Rh2MnSc(110) surface (space group Fm-3m, cubic), 4.4 Å film / SevenNet-l3i5 (machine-learned potential) / γ_surf: 1.56 J/m^2
PtIr5(101) surface (space group P4/mmm, tetragonal), 10.6 Å film / hybrid DFT (HSE06) (remark: doubtful: it includes the strain energy of another functional's geometry) / γ_surf: 2.85 J/m^2
Ga2Ag5Ba(010) surface (space group Immm, orthorhombic), 3.8 Å film / r2SCAN+D4 / γ_surf: 0.94 J/m^2
IrFeB(010) surface (space group Fdd2, orthorhombic), 9.7 Å film / MACE-MPA-0 (machine-learned potential) / γ_surf: 1.91 J/m^2
Cu4NiPt5(110) surface (space group P4/mmm, tetragonal), 5.8 Å film / MACE-MPA-0 (machine-learned potential) / γ_surf: 1.73 J/m^2
ordered PbS0.2Se0.6Te0.2(010) surface (space group Cm, monoclinic), 8.7 Å film / DFT-PBEsol / γ_surf: 0.35 J/m^2
Pd4Pt4Fe(110) surface (space group I4/mmm, tetragonal), 5.8 Å film / DFT (r2SCAN) / γ_surf: 1.79 J/m^2
Hf6GaP2 (space group P-62m), (10-10) surface, 18.5 Å film / HISS (remark: doubtful: it includes the strain energy of another functional's geometry) / γ_surf: 1.96 J/m^2
Sn4Co(100) surface (space group P4/nbm, tetragonal), 12.4 Å film / DFT-PBEsol / γ_surf: 0.99 J/m^2
NiTbMg(001) surface (space group Cmcm, orthorhombic), 7.9 Å film / DFT-PBEsol / γ_surf: 1.23 J/m^2
Ag3Pd5(110) surface (space group Fmmm, orthorhombic), 4.5 Å film / PET-MAD-S 1.6 (machine-learned potential) / γ_surf: 1.29 J/m^2
BaAs3(010) surface (space group P2_1/c, monoclinic), 11.7 Å film / r2SCAN+D3(BJ)-ATM / γ_surf: 0.58 J/m^2